Computed values

## Sr4Au5Zn2 (P2/m)
r²SCAN results
cell volume per atom: 26.1 A^3/atom

## Tl3Sc2PuS6 (C2/m, #12)
r²SCAN results
cell volume per atom: 24.7 A^3/atom

## Y3ScAg2 (P4/mmm)
r²SCAN results
cell volume per atom: 25.9 A^3/atom

## Cr2Al3 (P4132)
r²SCAN results
cell volume per atom: 14.5 A^3/atom

## Tl2InGaTe4 (I-42m)
r²SCAN+rVV10 results
cell volume per atom: 31.8 A^3/atom

## Y3RuSn3 (C2/m, #12)
r²SCAN results
cell volume per atom: 25.1 A^3/atom

## CaCo2BP (I4mm, #107)
r²SCAN results
cell volume per atom: 13.4 A^3/atom

## Sc2HfNi4Ge4 (Immm, #71)
r²SCAN results
cell volume per atom: 14.8 A^3/atom